Simulation summary

SrGeSe2 (Cm); r²SCAN0; volume 28.5 Å³ per atom
NaGeSb (P63mc, hexagonal); HSEsol+SOC; mean electron mass 0.23 electron masses